Task: estimate the MS-B86bl result for a neutral V_La center in CaLa2Cu4Si4 (Immm) (33-atom cell, from the pure elements) (remark: doubtful: it includes the strain energy of another functional's geometry).
Answer: ΔEf 4.67 eV

Q: What does BEEF-vdW give for a neutral V_Sc center in ScRh3B2 (P6/mmm) (36-atom cell, from the pure elements) (remark: doubtful: it includes the strain energy of another functional's geometry)?
A: The ΔEf is 3.40 eV.

Task: estimate the HSE06 result for a neutral Ti_Au center (site 2 of 5) in TiAu9 (C2/m) (30-atom cell, Au-rich) (remark: doubtful: it includes the strain energy of another functional's geometry).
Answer: ΔEf -0.08 eV

Task: estimate the LDA result for a neutral Al interstitial in In3Al3PAs5 (R3) (24-atom cell, from the pure elements) (remark: doubtful: it includes the strain energy of another functional's geometry).
Answer: ΔEf 1.97 eV

Task: estimate the PBEsol result for a neutral As_Al center (site 2 of 4) in In2Al2AsSb3 (Cm) (48-atom cell, from the pure elements) (remark: doubtful: it relaxed to a cell whose proportions differ from the given one's by over 8%).
Answer: ΔEf 1.40 eV

Q: What does HSE06 give for a neutral H interstitial in Hf3Rh2Al3 (P-62m) (24-atom cell, from the pure elements) (remark: doubtful: it includes the strain energy of another functional's geometry)?
A: The ΔEf is -0.02 eV.

Task: estimate the PBEsol result for a neutral Hf vacancy (6-fold site) in Hf3Si2 (P4/mbm) (30-atom cell, Hf-rich).
Answer: ΔEf 4.09 eV

Q: What does PBEsol give for a neutral Au_Pd center in PdAuBi6 (R-3) (32-atom cell, from the pure elements)?
A: The ΔEf is 0.54 eV.

Q: What does vdW-DF give for a neutral Sn_Ag center in Ag3SnSe3 (R-3) (28-atom cell, from the pure elements) (remark: doubtful: it includes the strain energy of another functional's geometry)?
A: The ΔEf is -0.08 eV.

Q: What does r²SCAN+D4 give for a neutral V_Se center (site 3 of 3) in Ga2Se3 (C2/m) (30-atom cell, Ga-rich)?
A: The ΔEf is 0.50 eV.

Q: What does PBEsol give for a neutral V_Pt center in RuPt (P4/nmm) (36-atom cell, Ru-rich) (remark: doubtful)?
A: The ΔEf is 1.72 eV.

Q: What does AM05 give for a neutral V_Mg center (next to 4 Pd) in Mg4Pd2Sn5 (P2/m) (33-atom cell, from the pure elements) (remark: doubtful: it includes the strain energy of another functional's geometry)?
A: The ΔEf is 1.65 eV.